At the DFT-PBEsol level, Co in P6_3/mmc, hexagonal (shear plane (0001), shear direction [1-100], constant isotropic confining pressure 4 GPa, all other stresses relaxed, stress and strain zeroed after pressurization) shows a smallest cobalt–cobalt separation at maximum stress between atoms that were neighbours at zero strain of 2.36 angstrom and a longest Co–Co bond length at peak stress (bonds as defined in the unstrained crystal) of 2.61 angstrom.